Simulation summary

formula; space group; method; B_0 [GPa]
Co2RuScC; P4/mmm; GGA-PBEsol; 239